Within GGA-PBEsol, BAlAsSb (Pmm2, #25) is found to have an a of 3.776 angstrom, a b lattice parameter of 3.837 angstrom, a unit-cell edge length c of 5.660 angstrom, a ρ of 4.747 g/cc, a mean NN distance of 2.283 angstrom and a shortest center-to-vertex distance in the As coordination polyhedron of 2.201 angstrom.
Within r²SCAN, Cd2SSe (P-6m2, #187) (+2.4% biaxial strain in the (0001) plane) is found to have an a of 4.027 angstrom, a unit-cell edge length c of 6.447 angstrom, a ρ of 6.158 g/cc, a mean NN distance of 2.817 angstrom, a shortest center-to-vertex distance in the Cd coordination polyhedron of 2.804 angstrom and a longest Cd bond length in the first coordination shell of 3.314 angstrom.
Within GGA-PBEsol, Pb2RuTaO6 (P4/mmm, #123) (-1% uniaxial strain along [001]) is found to have an a of 4.011 angstrom, a unit-cell edge length c of 7.877 angstrom, a ρ of 10.38 g/cc, a mean NN distance of 2.116 angstrom, a shortest center-to-vertex distance in the O coordination polyhedron of 1.946 angstrom and a longest O bond length in the first coordination shell of 2.005 angstrom.
Zr2Sn3Se10 (C2/m, #12) (+3% biaxial strain in the (100) plane) was studied in PBE+D3(BJ), where its a equals 13.42 angstrom, its b lattice parameter equals 3.903 angstrom, its unit-cell edge length c equals 14.95 angstrom, its ρ equals 5.657 g/cc, its mean NN distance equals 2.725 angstrom and its shortest center-to-vertex distance in the Se coordination polyhedron equals 2.701 angstrom.
Mg2SnGeO6 (R3, #146) (+0.5% biaxial strain in the (0001) plane) was studied in GGA-PBE, where its a equals 5.206 angstrom, its unit-cell edge length c equals 13.98 angstrom, its ρ equals 5.101 g/cc, its mean NN distance equals 1.982 angstrom, its shortest center-to-vertex distance in the Mg coordination polyhedron equals 2.041 angstrom and its longest Mg bond length in the first coordination shell equals 2.250 angstrom.
W3MoSe8 (Pmm2, #25) (+0.8% uniaxial strain along [100]) was studied in rev-vdW-DF2, where its a equals 3.329 angstrom, its b lattice parameter equals 13.05 angstrom, its unit-cell edge length c equals 5.712 angstrom, its ρ equals 8.557 g/cc, its mean NN distance equals 2.542 angstrom and its shortest center-to-vertex distance in the Mo coordination polyhedron equals 2.543 angstrom.
Within GGA-PBEsol, CsFe2SiAs (I4mm) (+1.5% biaxial strain in the (001) plane) is found to have an a of 3.723 angstrom, a unit-cell edge length c of 15.19 angstrom, a ρ of 5.482 g/cc, a mean NN distance of 2.540 angstrom, a shortest center-to-vertex distance in the Cs coordination polyhedron of 3.567 angstrom and a longest Cs bond length in the first coordination shell of 3.723 angstrom.
Within PBE+D3(BJ), In4Se3S (Cm) (-1.5% biaxial strain in the (100) plane) is found to have an a of 16.86 angstrom, a b lattice parameter of 3.939 angstrom, a unit-cell edge length c of 6.819 angstrom, a ρ of 5.390 g/cc, a mean NN distance of 2.602 angstrom and a shortest center-to-vertex distance in the Se coordination polyhedron of 2.636 angstrom.